compound; case; method; remark; result
bare, unpassivated (100) TiN; "C atom (bonded to H, 2 C and Mg; one of 6 alike) of intact adsorbed MgCp2, coverage 0.86 per nm²"; r2SCAN ΔSCF on r2SCAN+rVV10 geometries; "not checked against measurements; partly dissociated, with a bond stretched by over 18%"; initial-state part of the C 1s shift (relative to C bonded to H, 2 C and Mg in gaseous MgCp2, after adding the adsorbate-free surface's work function) 0.07 eV
hydroxyl-covered hexagonal La2O3(0001) bearing 10.0 OH groups per square nanometer; C atom (bonded to O and 2 C) of intact adsorbed hexafluoroacetylacetone (enol), coverage 0.83 per nm²; r2SCAN ΔSCF on r2SCAN+rVV10 geometries; "not checked against measurements; one of several forms of this termination; the surface is metastable, as it has a lower form; a bond of the surface opens"; initial-state part of the C 1s shift (relative to C bonded to O and 2 C in gaseous Hhfac, 1.31, 1.36 and 1.52 Å from its heavy neighbours) -2.98 eV
uncovered (100) face of copper; "C atom (in CH3In; bonded to 3 H and In) of reacted InMe3 (split into CH3In (on Cu) and 2 × CH3 (on Cu)), coverage 0.99 per nm²"; r2SCAN ΔSCF on r2SCAN+rVV10 geometries; "not checked against measurements; other products may be lower"; initial-state part of the C 1s shift (relative to C bonded to 3 H and In in gaseous InMe3, after adding the adsorbate-free surface's work function) 1.16 eV